With HSE06 defect energies in mass-action equilibrium, we obtain for CuScO2:Mg (N_Mg = 10^17.43 cm⁻³, T_growth = 490 °C, anion share = 1, Cu share = 1) a supersaturation of -0.255 eV.